Simulation summary

Si2C5 in Pna21
functional: DFT-PBEsol
largest coupling of a shear thickness vibration: 24.4 %
largest transverse coefficient e31,f of a clamped film: 0.60 C/m²
largest harvesting figure e31,f²/ε: 3.4 GPa